Calculations on IrCo₂CuAl₄ (R3̄m) with DFT-LDA yield a calculated band gap Eg of 0.00 eV.
With vdW-DF-cx, we obtain for Au₂Mg₃ (R3̄m) a calculated band gap Eg of 0.00 eV.
Calculations on Cu₈AgAu (P2/m) (on the lattice of Pt8AgAu) with HSE06 hybrid DFT yield a calculated band gap Eg of 0.00 eV.
Calculations on AlB2-type ZrB2 (P6/mmm) (-2% uniaxial strain along [0001]) with HSE06 hybrid DFT yield a calculated band gap Eg of 0.00 eV.
With DSH, we obtain for β-tridymite SiO2 (P63/mmc) (+2.4% shear strain between [1-100] and [0001]) a calculated band gap Eg of 10.55 eV. When unstrained SiO2 (amorphous, fused silica) is measured, the band gap is 8.9 eV.
With HSE06 hybrid DFT, we obtain for In₂Ga₂BAs₅ (Cm) (-2% uniaxial strain along [100]) a calculated band gap Eg of 0.90 eV.
Calculations on C₂₀H₁₉NO₄ (P1̄) with RS-DDH yield a calculated band gap Eg of 3.82 eV.
With HSE06 hybrid DFT, we obtain for Na₂SiMoN₄ (I4̄) (on the lattice of Na2GeMoN4) a calculated band gap Eg of 3.39 eV.